1. Ga6Al2N7P [P3m1, trigonal], neutral vacant Ga site (site 4 of 6), 48-site supercell: r2SCAN-L DOS within ~0.4 eV of E_F 0.146 states/eV per atom
2. Ta7MoSi4 [C2], middle pair: MS0 DOS within ~0.4 eV of E_F 0.602 states/eV per atom
3. Sc8SiAs3Te4 [R-3m, rhombohedral], neutral Si-on-Te antisite (site 2 of 2), 32-site supercell: DFT-HSE06 DOS within ~0.4 eV of E_F 0.265 states/eV per atom
4. Ag2La4HgSn [Pmmm]: DFT-r2SCAN DOS within ~0.4 eV of E_F 0.903 states/eV per atom, highest Γ-point phonon frequency of the simulation cell 134.4 cm^-1
5. LaRh3Ga2 [P6/mmm, hexagonal], substitutional Ca on the La site, substitution level 1/6: DFT-HSE06 DOS within ~0.4 eV of E_F 0.382 states/eV per atom
6. PuCu2Si2 [I4/mmm]: DFT-PBEsol (remark: not the ground state) DOS within ~0.4 eV of E_F 1.391 states/eV per atom, DOS spin polarization near E_F 80.39 %, highest spin moment of any atom 4.750 Bohr magnetons
7. ZrVB4 [P6/mmm, hexagonal], substitutional Hf on the Zr site, substitution level 1/4: revTPSS DOS within ~0.4 eV of E_F 0.337 states/eV per atom
8. NiCu3O6 [Cmmm], H substituting for O (4-fold site), 1 in 18: DFT-PBEsol DOS within ~0.4 eV of E_F 0.661 states/eV per atom, DOS spin polarization near E_F -1.53 %, M_tot per cell 0.921 Bohr magnetons, highest spin moment of any atom 0.248 Bohr magnetons
9. Ti2ZrMoTe8, neutral vacant Te site (next to 2 Ti and 1 Zr) in a sheet, 24-site supercell: DFT-r2SCAN (remark: not the ground state) DOS within ~0.4 eV of E_F 0.302 states/eV per atom, DOS spin polarization near E_F 25.82 %, M_tot per cell 6.04 Bohr magnetons, highest spin moment of any atom 2.069 Bohr magnetons
10. Sc2V2GeSi [P4mm, tetragonal], substitutional Sb on the Ge site, substitution level 1/4: r2SCAN+D3(BJ)-ATM DOS within ~0.4 eV of E_F 0.615 states/eV per atom, DOS spin polarization near E_F 2.87 %, M_tot per cell 4.851 Bohr magnetons, highest spin moment of any atom 0.280 Bohr magnetons
11. paramontroseite vanadium dioxide, substitutional Zr on the vanadium site, substitution level 1/8: DFT-r2SCAN (remark: doubtful: the cells may differ in a second way, such as a distortion that only some of them made, so their differences needn't come from the stated change) DOS within ~0.4 eV of E_F 0.373 states/eV per atom, highest spin moment of any atom 1.056 Bohr magnetons
12. Ti3TaGa2C2 [P3m1, trigonal], substitutional Si on the C site (next to 6 Ti), substitution level 1/8: DFT-HSE06 DOS within ~0.4 eV of E_F 0.276 states/eV per atom
13. hexagonal tantalum disilicide, substitutional Au on the Ta site, doped with 16.7% gold: rev-vdW-DF2 DOS within ~0.4 eV of E_F 0.302 states/eV per atom
14. Ra2YOsO6 [Fm-3m], Ba substituting for Ra, 1 in 8: DFT-PBEsol (remark: not the ground state; doubtful: the moment doesn't fit the electron count, so bands are partly filled on this k-mesh) DOS within ~0.4 eV of E_F 0.291 states/eV per atom, DOS spin polarization near E_F 37.39 %, M_tot per cell 11.06 Bohr magnetons, highest spin moment of any atom 1.367 Bohr magnetons
15. LaNiAgSi2 [P4/nmm]: WC DOS within ~0.4 eV of E_F 0.390 states/eV per atom
16. Ru3IrNiAl5 [P4mm, tetragonal], substitutional Au on the Ni site, substitution level 1/4: DFT-r2SCAN DOS within ~0.4 eV of E_F 0.434 states/eV per atom
17. Ti4NbMo3C4 [R3m, rhombohedral], neutral vacant C site (next to 2 Mo, 1 Nb and 3 Ti), 24-site supercell: DFT-PBEsol DOS within ~0.4 eV of E_F 0.789 states/eV per atom
18. SnGeSi [P-3m1, trigonal], neutral Sn-on-Si antisite, 24-site supercell: DFT-HSE06 DOS within ~0.4 eV of E_F 0.150 states/eV per atom
19. Co2FeAl [Fm-3m, cubic], substitutional As on the Al site, substitution level 1/8: DFT-HSE06 DOS within ~0.4 eV of E_F 0.206 states/eV per atom, DOS spin polarization near E_F 30.33 %, M_tot per cell 42 Bohr magnetons, highest spin moment of any atom 3.193 Bohr magnetons
20. 1T'-tantalum ditelluride, substitutional La on the Ta site (site 1 of 2), substitution level 1/9: rVV10 DOS within ~0.4 eV of E_F 0.536 states/eV per atom
21. TaIrRhZn [I-4m2, tetragonal]: DFT-PBEsol DOS within ~0.4 eV of E_F 0.307 states/eV per atom, G_VRH 99.01 GPa, E_VRH 263.5 GPa, elastic stiffness coefficient c11 331.7 GPa, elastic stiffness coefficient c12 204.0 GPa, elastic stiffness coefficient c13 228.3 GPa
22. GaAlAs2 [Cm, monoclinic], neutral As-on-Ga antisite, 40-site supercell: HISS DOS within ~0.4 eV of E_F 0.265 states/eV per atom
23. tantalum disulfide [R-3m, rhombohedral], substitutional Sc on the Ta site, doped with 25% scandium: LDA (VWN) DOS within ~0.4 eV of E_F 0.328 states/eV per atom
24. TaWMo2N4 [C2, monoclinic], neutral vacant Mo site (site 2 of 2), 24-site supercell: DFT-r2SCAN DOS within ~0.4 eV of E_F 0.301 states/eV per atom